When the reaction Ru(acac)3(g) + 3/2 Si2H6(g) → Ru(s) + 3 SiH3OC(CH3)(CHC(CH3)(O))(g) (acac: acetylacetonate) is calculated with ωB97M-V with measured sublimation enthalpies (remark: this method missed its lab check), the ΔH_rxn(298 K) is -2.43 eV. We ran ωB97M-V with measured sublimation enthalpies on the reaction of MoF5(g) with 5 SiH(CH3)3(g) to give Mo(s), 5 SiF(CH3)3(g) and 5/2 H2(g) (remark: this method missed its lab check) and found that its ΔH_rxn(298 K) is -7.94 eV.